First-principles data

r²SCAN+rVV10 gives I4/mmm WSi2(001) on Fm-3m VN(100) a separation work of 1.81 J/m^2, a shortest nearest-neighbor distance across the interface of 1.79 Å and a contact potential of 0.85 eV.
r²SCAN+rVV10 gives Pm-3m LuMg(110) on Pnma Ca3SiO(001) (remark: this method failed a lab check: work of separation) a separation work of 0.91 J/m^2.
r²SCAN+rVV10 gives InP(110)/AlInAs2(100) [zincblende (110)], coincidence cell 3 a separation work of 1.03 J/m^2, a distance between the closest film and substrate atoms of 2.35 Å and an interface dipole barrier of -0.09 eV.
r²SCAN+rVV10 gives ZnSe(110)/cubic HfO2(110) a separation work of 0.71 J/m^2, a shortest nearest-neighbor distance across the interface of 1.86 Å and a potential step due to the interface dipole of 1.91 eV.
r²SCAN+rVV10 gives Fd-3m ScNi2(100) on Fm-3m HoS(100) a separation work of 2.03 J/m^2, a shortest nearest-neighbor distance across the interface of 2.27 Å and a contact potential of 1.90 eV.
r²SCAN+rVV10 predicts that Ta2Ni(101)/CsPbF3(100) (remark: this method failed a lab check: work of separation) has a separation work of 1.98 J/m^2.
r²SCAN+rVV10 predicts that RbAu(110)/rhombohedral InSe(0001) has a separation work of 0.30 J/m^2, a shortest nearest-neighbor distance across the interface of 3.15 Å and a potential step due to the interface dipole of -0.82 eV.
r²SCAN+rVV10 predicts that Pb(111) on VC(001) (rock salt structure) has an ideal work of separation (W_sep) of 0.98 J/m^2, a work of adhesion (lesser of the work of separation and twice the metal surface energy) of 0.93 J/m^2, a wetting angle θ of 0 deg and an interlayer distance at the interface of 2.65 Å.